DFT results

Compound & Space group & Case & Theory & Result & observed \\
\hline
Cs2SiF6 & Fm-3m & on the lattice of Cs2GeF6 & r2SCAN meta-GGA & frequency of the lowest Γ-point optical mode (negative values denote imaginary frequencies) 60.70 cm-1; mean high-frequency relative permittivity 1.935; mean long-wavelength refractive index 1.391; birefringence Δn (ne − no) 0.000 & unstrained Cs2SiF6 (cubic, Fm-3m): refractive index = 1.391 (at 589 nm) \\
EuFCl & P4/nmm & -1% uniaxial strain along [001] & DFT (PBEsol) & lattice parameter a 4.024 angstrom; length of lattice vector c 6.834 angstrom; density 6.194 g cm⁻³; mean nearest-neighbour (NN) spacing 2.636 angstrom; d_min(Cl–first shell) 2.968 angstrom; first-shell Cl bond distance (max.) 3.459 angstrom & unstrained EuFCl (PbFCl type, P4/nmm): a = 4.118 Å \\
MnTaV6 & Cmmm & - & PET-OMat-S (machine-learned potential) & arithmetic mean of the Voigt and Reuss shear moduli 28.53 GPa; Hill Young's modulus EH 81.35 GPa; Poisson's ratio νH in the Hill approximation 0.425; speed of sound (longitudinal, polycrystalline) 5.172 km s⁻¹; aggregate shear-wave velocity VS 1.864 km s⁻¹; Debye temperature from elastic constants 263.5 K & - \\
Mg2Nb2O7 & C2/m & - & r2SCAN meta-GGA & density 3.890 g cm⁻³; mean nearest-neighbour (NN) spacing 1.887 angstrom; lattice parameter a 6.594 angstrom; lattice constant b 8.705 angstrom; length of lattice vector c 5.269 angstrom; conventional unit-cell parameter β 102.1 deg & - \\